Calculated properties

rev-vdW-DF2//r2SCAN+rVV10 gives the reaction [C7H5O]* + Hf(NMe2)4 → NMe2* + [C7H5O]Hf(NMe2)3* (Hf(NMe2)4 = tetrakis(dimethylamido)hafnium) at a full inhibitor layer of benzaldehyde (bound by benzaldehyde → C7H5O* + ½ H2; 2.0 per nm²) on bare W(110) slab (A = 1.48 nm² per cell) (remark: not checked against measurements; an unconfirmed saddle) a transition-state energy (relative to the separated reactants) of 0.26 eV and an activation barrier (from the adsorbed state) of 0.94 eV.